Computed values

At the Stillinger-Weber (force field) level, orthorhombic CdHg2Te3 (cadmium mercury telluride) (space group Cmc21) shows a bulk modulus B of 42 GPa.
According to MACE-MPA-0 (machine-learned potential), monoclinic Mg6Ir4ZnCdSi4 (space group Cm) has a bulk modulus B of 125 GPa.